Calculated properties

Sc2MoMn3 (space group C2/m) / r2SCAN / nearest neighbours (Mo–Mn): 2.57 Å / nearest neighbours (Mn–Mn): 2.61 Å / nearest neighbours (Sc–Mn): 3.03 Å
CaCoB14 (space group Imma) / r2SCAN / nearest neighbours (B–B): 1.75 Å / nearest neighbours (Co–B): 2.10 Å / nearest neighbours (Ca–B): 2.50 Å